InGeTe3 (P-31m) was studied in HSE06, with r²SCAN's spin-orbit correction, where its calculated photodiode band gap equals 0.82 eV. ilmenite-type CuVO<sub>3</sub> (R-3) was studied in HSE06, without spin-orbit coupling, where its calculated photodiode band gap equals 1.58 eV. Within HSE06, with r²SCAN's spin-orbit correction, Cu<sub>2</sub>SiTe<sub>3</sub> (Cc) is found to have a calculated photodiode band gap of 0.87 eV. BiScO<sub>4</sub> (P2/c) was studied in HSE06, with r²SCAN's spin-orbit correction, where its calculated photodiode band gap equals 2.60 eV. bismuth disulfide (BiS<sub>2</sub>) (C2/m) was studied in HSE06, with r²SCAN's spin-orbit correction, where its calculated photodiode band gap equals 1.28 eV. Zn<sub>2</sub>TeO<sub>5</sub> (C2/c) was studied in HSE06, with r²SCAN's spin-orbit correction, where its calculated photodiode band gap equals 3.11 eV. Al<sub>2</sub>Se<sub>2</sub>S (Imm2) was studied in HSE06, with r²SCAN's spin-orbit correction, where its calculated photodiode band gap equals 3.26 eV.